Computed values

With PET-OMat-S (machine-learned potential), we obtain for NiPd (space group R3̄m) a formation energy of 0.05 eV/atom.
Calculations on InCuF2Cl2 (space group P4mm) with PET-MAD-S 1.6 (machine-learned potential) (remark: doubtful: it includes the strain energy of another functional's geometry) yield a formation energy of -1.48 eV/atom.
Calculations on ZrNb3O8 (space group Cm) with PBEsol yield a formation energy of -2.71 eV/atom.
With BLYP, we obtain for WMoGe2Si2 (space group Cm) (remark: doubtful: it includes the strain energy of another functional's geometry) a formation energy of 0.17 eV/atom.
Calculations on PbZrO₃ (space group I4/m) with SCAN (remark: doubtful: it includes the strain energy of another functional's geometry) yield a formation energy of -2.72 eV/atom.
With PW91, we obtain for MgYAuIn (space group F4̄3m) (remark: doubtful: it includes the strain energy of another functional's geometry) a formation energy of -0.61 eV/atom.
With PBE, we obtain for Cs₄BiSbCl₁₂ (space group P3̄m1) a formation energy of -1.42 eV/atom.
With PBEsol, we obtain for Al₃As₂Sb (space group P2/m) a formation energy of -0.11 eV/atom.
Calculations on Zn₆S₅Se (space group P3m1) with PBE+D3(BJ) yield a formation energy of -0.83 eV/atom.
Calculations on Ta₂Hf₂CN₃ (space group P6̄m2) with r2SCAN (remark: doubtful: it includes the strain energy of another functional's geometry) yield a formation energy of -1.33 eV/atom.
Calculations on cubic SrRuO3 (space group Pm-3m) with LDA yield a formation energy of -2.19 eV/atom.
Calculations on Sn₅C₃ (space group P4̄3m) with PBEsol yield a formation energy of 0.95 eV/atom.
With MACE-MPA-0 (machine-learned potential), we obtain for WGeTi (space group C2/m) (remark: doubtful) a formation energy of -0.17 eV/atom.
With PBEsol, we obtain for a 2D slab of GeSb₂Te₄ a formation energy of -0.08 eV/atom.
With LDA, we obtain for HfSn3S7Se (space group Pm) (remark: doubtful: it includes the strain energy of another functional's geometry) a formation energy of -0.74 eV/atom.
With PET-OMAD-S (machine-learned potential), we obtain for ZrTiSi₂ (space group P6̄m2) a formation energy of -0.71 eV/atom.
Calculations on LuNi₂Ge₂ (space group I4/mmm) with WC (remark: doubtful: it includes the strain energy of another functional's geometry) yield a formation energy of -0.72 eV/atom.
Calculations on TaV2MoO6 (space group R3) with r2SCAN (remark: doubtful: it includes the strain energy of another functional's geometry) yield a formation energy of -2.35 eV/atom.
With PET-OMat-S (machine-learned potential), we obtain for TiNiGeSi (space group Pmn2₁) a formation energy of -0.40 eV/atom.
With PBE, we obtain for RuNi₅Cu (space group P6̄m2) a formation energy of 0.09 eV/atom.
With MACE-MPA-0 (machine-learned potential), we obtain for AlInO₃ (space group P6₃/mmc) a formation energy of -2.43 eV/atom.
With SevenNet-0 (machine-learned potential), we obtain for AlPO4 (space group P-421m) a formation energy of -2.19 eV/atom. Experimentally, AlPO4 (phase not stated) has a formation enthalpy of -1733.8 kJ/mol (single crystal, 298 K).
Calculations on Ge₄Si (space group I4̄m2) with PBEsol (remark: doubtful: it includes the strain energy of another functional's geometry) yield a formation energy of 0.02 eV/atom.
With PBE, we obtain for Co2Si (space group Pnma) (remark: doubtful: it includes the strain energy of another functional's geometry) a formation energy of -0.36 eV/atom. Measurements on it find a formation enthalpy of -28 kcal/mol, or -0.405 eV/atom (298 K).
Calculations on Pb₆Ge₅Sn (space group P3m1) with MS2 (remark: doubtful: it includes the strain energy of another functional's geometry) yield a formation energy of 0.21 eV/atom.
Calculations on Pt2Pd2GeSi3 (space group Pm) with PBE yield a formation energy of -0.56 eV/atom.
With SevenNet-0 (machine-learned potential), we obtain for VPt₂NiSi₂ (space group Pmc2₁) a formation energy of -0.59 eV/atom.
With r2SCAN+rVV10, we obtain for YbAu₂In (space group Fm3̄m) (remark: doubtful: it includes the strain energy of another functional's geometry) a formation energy of -0.82 eV/atom.
Calculations on Sr₃Fe₂Al₇ (space group R3̄m) with PBE yield a formation energy of -0.20 eV/atom.
With LDA, we obtain for GeV2C2Sn (space group P3m1) a formation energy of 0.50 eV/atom.
With PBE, we obtain for NbP2 (space group C2/m) a formation energy of -0.74 eV/atom.
Calculations on CdZn₅O₆ (space group Amm2) with PBEsol+D3(BJ) (remark: doubtful: it includes the strain energy of another functional's geometry) yield a formation energy of -1.05 eV/atom.